Calculated properties

1. GaIn3As3Sb [Cm, no. 8]: PET-OMat-S (machine-learned potential) Debye temperature from elastic wave velocities 236.2 K
2. BaSrCu4O6 [C2/m]: GGA-PBEsol Debye temperature from elastic wave velocities 387.5 K